Calculations on the (111) Li$_4$Ge$_5$O$_{12}$ surface (P$\bar{1}$, No. 2) with r²SCAN yield a γ$_{surf}$ of 0.93 J/m2.
Calculations on Gd$_2$Zn (I4/mmm, No. 139) with r²SCAN yield a formation energy from the elements of -0.25 eV/atom.
With r²SCAN+rVV10, we obtain for breyite (CaSiO$_3$) (remark: or more) a largest principal effective mass of holes of 50 mₑ.
With the study of a defect (r²SCAN+rVV10, against HSE06's band edges), we obtain for interstitial Fe in MgHg4Se5 (I-4m2) a ΔH$_f$ of the defect at E$_F$ = E$_{VBM}$ + E$_g$/2 in its most favorable growth limit of 0.02 eV and an energy to form the interstitial from its elemental reservoir at a mid-gap Fermi level of -0.24 eV.
Calculations on Sr$_6$Y$_2$Al$_4$O$_{15}$ (C2, No. 5) with r²SCAN yield a K$_0$ of 103 GPa.
Calculations on the (110) surface of HgBeTe2 (I-42d) with r²SCAN+rVV10 yield a γ$_{surf}$ of 0.39 J/m2.
Calculations on Cu$_2$MgGeSe$_4$ (Pmn2$_1$, No. 31) with an optimally tuned hybrid with spin-orbit coupling yield a computed energy band gap of 1.40 eV.
Calculations on ZnSc$_2$O$_4$ (Fd$\bar{3}$m, No. 227) (ion: Cu, by: interstitial, directions: 1) with HSE06 (on a learned potential's structures, which DFT didn't relax again where its forces were small, with any size correction from that potential's own relaxations, and in HSE06's lattice) yield a HSE06 migration barrier of interstitial Cu along the lowest-energy path of 0.123 eV.
Calculations on Y$_3$Te$_2$S (C2/m, No. 12) with r²SCAN+rVV10 yield a particle elongation (Gibbs–Wulff construction) of 1.06, an ECS flatness of 1, a proportion of the equilibrium particle surface occupied by the dominant facet type of 53 %, a mean surface energy of the equilibrium morphology of 0.731 J/m2 and a formation energy of a 5 nm nanoparticle of -1.619 eV/atom.
With r²SCAN, we obtain for the (11$\bar{2}$2) Zr$_5$Al$_4$ surface (P6$_3$/mcm, No. 193) a γ$_{surf}$ of 1.74 J/m2.
Calculations on Ba2W2N5 (P21/c) with HSE06+D3 yield a formation energy from the elements of -0.70 eV/atom.
With r²SCAN, we obtain for Ti$_3$O (P312, No. 149) a particle elongation (Gibbs–Wulff construction) of 1, an ECS flatness of 1.07, a proportion of the equilibrium particle surface occupied by the dominant facet type of 50 %, a mean surface energy of the equilibrium morphology of 2.083 J/m2, a formation energy of a 5 nm nanoparticle of -1.294 eV/atom and a sphericity of the equilibrium crystal shape of 0.93.
With r²SCAN, we obtain for Mg$_2$IrAl (F$\bar{4}$3m, No. 216) a formation energy from the elements of -0.44 eV/atom.
Calculations on NdVO$_4$ (I4$_1$/amd, No. 141) with r²SCAN, under hydrostatic pressure yield a hydrostatic bulk modulus of 125 GPa.
Calculations on the Cl interstitial (Cl$_\text{i}$) in Nb$_4$O$_5$ (P4$_2$/nmc, No. 137) with r²SCAN yield a relaxation volume of one Cl interstitial of 17.1 Å3 and a M$_{tot}$(host cell + one Cl atom) − M$_{tot}$(host cell) of 0.00 μB.
With r²SCAN, we obtain for TaRuPd$_2$ (P4/mmm, No. 123) a K$_0$ of 253 GPa.
With r²SCAN, we obtain for Pr$_4$Rh$_7$Sb$_6$ (Im$\bar{3}$m, No. 229) a G of 53 GPa and a Young's modulus of 138 GPa.
Calculations on NbGe$_{38}$Sb$_7$I$_8$ (R3, No. 146) with HSEsol yield a computed energy band gap of 1.17 eV.
With r²SCAN, we obtain for delta-Ni$_3$Sb a net magnetic moment μ of 0.00 μ_B/atom.
With r²SCAN, we obtain for the (10$\bar{1}$1) C14 MgIr$_2$ surface a γ$_{surf}$ of 1.93 J/m2.
Calculations on the (31-1) surface of Mn5O8 (C2/m) (on: cation) with r²SCAN+U yield an adsorption energy for H$_2$O bound to a cationic metal or metalloid centre of -1.08 eV, an adsorption energy for NH$_3$ bound to a cationic metal or metalloid centre of -1.38 eV and a H$_2$O adsorption energy minus NH$_3$ adsorption energy on a metal/metalloid cation of 0.30 eV.
With HSE06, we obtain for Zn$_{32}$Ta$_{15}$SbO$_{72}$ (P3, No. 143) a computed band gap in the presence of spin-orbit coupling of 4.74 eV.
Calculations on Ti$_8$ON$_7$ (Fm$\bar{3}$m, No. 225) with r²SCAN yield a particle elongation (Gibbs–Wulff construction) of 1, an ECS flatness of 1, a mean surface energy of the equilibrium morphology of 1.532 J/m2 and a formation energy of a 5 nm nanoparticle of -1.913 eV/atom.
Calculations on cristobalite-like GeSe$_2$ (I$\bar{4}$2d, No. 122) with r²SCAN+rVV10 yield a D$_{calc}$ of 4.73 g/cm^3, an energy relative to the most stable decomposition products of -34 meV atom⁻¹ and a cohesive energy (E$_{coh}$) of 3.46 eV/atom. Experimentally, GeSe2 (orthorhombic) has a density of 4.345 g/cm³. Experimentally, GeSe2 (phase not stated) has a cohesive energy of 3.14 eV per atom (heats of formation).